At the transition-state theory on ωB97M-V//PBE0-D3(BJ) level, the gas-phase reaction Sr(C5Me5)2 + HF → Sr(C5Me5)F + C5Me5H (remark: not checked against measurements; the saddle lies below the separated products; the reactants first form a complex; the barrier from the reactants' complex may be much higher) shows a base-10 logarithm of the per-molecule reaction rate in s⁻¹ at 300 °C and p(co-reactant) = 100 Pa of 6.9.

According to transition-state theory on r2SCAN-D4//PBE0-D3(BJ), the gas-phase reaction TaMe5 + H2S → TaMe4(SH) + CH4 (remark: not checked against measurements; the barrier from the reactants' complex may be much higher) has a base-10 logarithm of the per-molecule reaction rate in s⁻¹ at 200 °C and p(co-reactant) = 100 Pa of -0.9, a base-10 logarithm of the per-molecule reaction rate in s⁻¹ at 300 °C and p(co-reactant) = 100 Pa of -0.5 and a base-10 logarithm of the per-molecule reaction rate in s⁻¹ at 400 °C and p(co-reactant) = 100 Pa of -0.1.

At the transition-state theory on ωB97M(2)//PBE0-D3(BJ) level, the gas-phase reaction La(OtBu)3 + NH3 → La(NH2)(OtBu)2 + tBuOH (remark: not checked against measurements; the saddle lies below the separated products; the reactants first form a complex; the barrier from the reactants' complex may be much higher) shows a base-10 logarithm of the per-molecule reaction rate in s⁻¹ at 200 °C and p(co-reactant) = 100 Pa of -1.0, a base-10 logarithm of the per-molecule reaction rate in s⁻¹ at 300 °C and p(co-reactant) = 100 Pa of 0.8 and a base-10 logarithm of the per-molecule reaction rate in s⁻¹ at 400 °C and p(co-reactant) = 100 Pa of 2.1.